{"formula": "amorphous SiO2 with a methylated surface, used as a model of SiOCH, having 2.8 Si-CH3 and 1.4 OH per square nanometer", "case": "PCl3 adsorbed, 1.45 nm² cell", "xc": "r2SCAN+rVV10", "remark": "one patch of a glass that a learned potential made; the slab may have a lower form", "difference in cell dipole moment, after minus before adsorption (positive if its positive end points outward) [e Å]": -0.10, "adsorption-energy ZPE correction [eV]": 0.02, "adsorption entropy ΔS_ads at 250 °C and 1 bar, harmonic approximation [J/(mol K)]": -154}